First-principles data

ordered Ga0.25Al0.75N (Pmn2_1), (100) facet, 6.3 Å thick film by PBEsol => electron affinity 3.37 eV